Calculated properties

crystal  space group  system  method  ΔH_f [eV/atom]
BaZn2SiSn  I4mm  -  DFT (PBEsol)  -0.36
Li6PN  P-3m1, No. 164  2 + 2 superlattice  hybrid DFT (HSE06)  -0.50
Ga2AlSb3  Pmm2, No. 25  -  DFT (r2SCAN)  -0.24
Cd3Mg3S5Te  P3m1, No. 156  -  SCAN+rVV10  -1.14